Calculated properties

According to r2SCAN ΔSCF on r2SCAN+rVV10 geometries, a surface Al atom (bonded to 6 Ni and 4 Al, and to N of the adsorbate; 0.1 Å above the adsorbate-free surface's top heavy atom) beside intact adsorbed NO on clean NiAl(110) (adsorbed at a surface density of 1.08 × 10¹⁴ per cm²) (remark: its lab check passed, but had no case like this; its calibration, in a metal, may not carry over) has an Al 2p3/2 core-level binding energy relative to E_F (calibrated against one experimental peak) of 72.94 eV.
At the hybrid DFT (HSE06) level, C_Te defect in a free-standing GaTe monolayer (remark: the defect holds the carrier little better than the perfect sheet does; such values missed their lab check) shows a (0/+) level relative to the valence band maximum of -0.14 eV, a (0/+) level's depth below the conduction band minimum of 2.32 eV and a Fermi-level position of the +1/0 charge-state transition, with the vacuum level as zero of -5.87 eV.
At the B3LYP-D4/C-PCM level, the 2nd Si-N hydrolysis intermediate (Si nitride model cluster: Si(OH)3-N(SiH3)2, assisting species: H3PO4, solvent: water) (3 further explicit waters, etchant at 1 mol/L, associative path; at this point: adduct) shows a silicon–nitrogen separation along the bond to the leaving group of 2.093 Å.
At the r2SCAN with semicore states level, a Zn atom (bonded to 4 O at 1.89 to 2.00 Å) in a-In–Ga–Zn–O with cation ratio In:Ga:Zn = 1:3:6 (sample 4, generated by quenching, no defect introduced) (remark: such values missed their lab check; a learned potential made the glass) shows a ⁶⁷Zn quadrupole coupling C_Q (eQV_zz/h) of -27.9 MHz.
At the r2SCAN+rVV10//rev-vdW-DF2 level, an adlayer of CH3O on Si-terminated ZrSi2(021) (axes c < a < b) (0.92 nm² cell) (remark: not checked against measurements; the surface itself rearranges; at best metastable in rev-vdW-DF2; may be far too high, as forms that rebuild the surface were set aside) shows a mean formation energy per adsorbate at 12.0 per nm², referenced to CH4(g), H2O(g) and H2(g) of 0.48 eV and a mean formation energy per adsorbate at 13.1 per nm², referenced to CH4(g), H2O(g) and H2(g) of 0.68 eV.
According to r2SCAN+rVV10, one Al atom on free-standing graphene with a divacancy (remark: not checked against measurements; leaving the opening costs more) has an out-of-plane migration barrier through the layer, starting at the deepest site of 3.76 eV.
At the PBEsol ΔSCF on r2SCAN+rVV10 geometries level, a Ti atom (bonded to 4 O, and to 2 Si of the surface) of intact adsorbed Ti(OMe)4 on clean Si(100)-p(2×2) with buckled dimers (adsorbed at a surface density of 0.85 × 10¹⁴ per cm²) (remark: not checked against measurements; less sure, as electrons probably drifted into a level that the hole pulls down; less sure for a transition metal in a compound) shows a core-level Ti 2p3/2 binding-energy shift (relative to Ti bonded to 4 O in gaseous Ti(OMe)4) of -0.76 eV.
At the r2SCAN+rVV10 level, the reaction O-H* + HfCp(NMe2)3 → O-Hf(C5H5)(NMe2)2* + HNMe2 (HfCp(NMe2)3 = (cyclopentadienyl)tris(dimethylamido)hafnium) at a full inhibitor layer of methanethiol (bound by MeSH + OH* → CH3S* + H2O; 3.3 per nm²), less one molecule per cell, on non-crystalline HfO2 with 6.7 surface OH groups per square nanometer (in-plane cell area 1.19 nm²) (remark: one patch of a glass that a learned potential made) shows an interatomic distance between the reacting hydrogen and nitrogen atoms at the transition state of 1.02 Å, an interatomic distance between the reacting hafnium and oxygen atoms at the transition state of 3.30 Å, an interatomic distance between the reacting oxygen and hydrogen atoms at the transition state of 2.16 Å and an interatomic distance between the reacting hafnium and nitrogen atoms at the transition state of 2.29 Å.
At the transition-state theory on r2SCAN+rVV10 level, the reaction triazole → C2H3N3* (with its ring open; triazole = 1,2,4-triazole) on clean Cu(111) (0.88 nm² supercell, gas pressure 10 Pa) (remark: this method missed its lab check on sticking probabilities; with estimated vibrations) shows a log10 of the site-normalised net rate (s⁻¹) at 150 °C, parallel reactions not considered of -8.5, a log10 of the site-normalised net rate (s⁻¹) at 250 °C, parallel reactions not considered of -6.8, a log10 of the site-normalised net rate (s⁻¹) at 350 °C, parallel reactions not considered of -5.5 and a log10 of the site-normalised net rate (s⁻¹) at 450 °C, parallel reactions not considered of -4.7.
At the DD-PBE0 level, N on O's site in amorphous In-Ga oxide (In:Ga = 1:1) (at an O site originally bonded to In at 2.05 Å, In at 2.06 Å, In at 2.09 Å, Fermi level at the conduction band minimum, against ½N2 and ½O2) (remark: a learned potential made the glass; not checked against measurements, and a related check on crystals missed; a single hole may be bound too weakly; one site in one model) shows an energy of formation for charge state 0 of 4.65 eV.
According to ωB97X-D3(BJ), the TS for the homogeneous vapor-phase exchange of ligands that converts MoOF4 and SiH2Cl2 into MoH(O)F3 and SiHCl2F (on the singlet potential energy surface) has an interatomic distance R(Si-F) of the incipient bond of 2.03 Å and a Mayer bond order of the forming Si-F bond of 0.37.
According to collision-limit rate theory on ωB97M-V//ωB97X-D3(BJ), the ligand-exchange pathway from Ir(CH2CHCH2)(CO)3 + AlCl3 to IrCl(CO)3 + Al(CH2CHCH2)Cl2 in the gas phase (remark: not checked against measurements; no saddle was found, and the real rate may be far lower; one step's saddle wasn't found in DFT) has a log10 of an upper limit on the rate constant (cm³ molecule⁻¹ s⁻¹) at 100 °C in the high-pressure limit of -18.7, a log10 of an upper limit on the rate constant (cm³ molecule⁻¹ s⁻¹) at 200 °C in the high-pressure limit of -16.4, a log10 of an upper limit on the rate constant (cm³ molecule⁻¹ s⁻¹) at 300 °C in the high-pressure limit of -14.9 and a log10 of an upper limit on the rate constant (cm³ molecule⁻¹ s⁻¹) at 400 °C in the high-pressure limit of -13.8.
According to rev-vdW-DF2, Ni(CH3C(O)CHC(CH2)O)(ads) on NiSi(111) terminated by a mixed Ni/Si layer has a d_min(Ni–Si), adsorbate Ni to surface Si of 2.25 Å, a shortest Ni(adsorbate)–Ni(surface) bond length of 2.52 Å, a d_min(C–Si), adsorbate C to surface Si of 1.98 Å, a d_min(O–Si), adsorbate O to surface Si of 1.72 Å, a r_max(C–C), adsorbate-internal bonds of 1.51 Å and a longest intra-adsorbate C-O bond length of 1.33 Å.
According to PBEsol + Landauer transport, O solute at the Ir Σ5(210)[001] STGB (fcc) (interstitial, 1.21 solute atoms/nm²) (remark: the same calculation in r2SCAN missed its lab check on pure metals' clean boundaries; may not be converged) has an excess specific resistance relative to the clean boundary of 0.066 fΩ m², a RA of 0.516 fΩ m², an average electron reflection coefficient of 51.6 % and a Landauer conductance per unit area of 0.9992 ×10¹⁵ S/m².
At the HSE06 ΔSCF on r2SCAN geometries level, the point defect Ti_Hf in ordered Hf0.5Zr0.5O2 (No. 7) (polar orthorhombic phase, Hf and Zr in alternate (001) planes, charge 0, atom: O with 1 Ti at 1.87 Å, 1 Hf at 2.21 Å and 1 Zr at 2.26 Å, 1.9 Å from the defect) (remark: such values missed their lab check) shows an O 1s BE shift referenced to the same crystallographic site in the pristine host of 0.06 eV and an O 1s XPS chemical shift vs. the mean of all oxygen sites in the defect-free crystal of -0.18 eV.
According to HSE06 on r2SCAN geometries, an O atom (bonded to 1 In, 1 Ga and 1 Zn; 3.96 Å from the defect) at an O vacancy holding one H (charge -1; as H on metal; the missing O was bonded to 1 In and 2 Ga; nearest metals Ga at 1.6 Å, In at 2.1 Å, Ga at 2.5 Å, Zn at 3.4 Å and In at 3.5 Å) in amorphous InGaZnO4 of low density (5.53 g/cm³) (remark: such values missed their lab check; a learned potential made the glass; metals trap two of the electrons, and in HSE06 such forms are almost never as stable as charge +1; includes a lasting rearrangement of the glass) has a C_Q(¹⁷O) of 5.20 MHz.